{"formula": "Ti2Pd3", "sg": "C2/m", "case": "Ag substituting for Ti, 1 in 12", "xc": "DFT (PBEsol)", "substitutional energy [eV]": 0.96}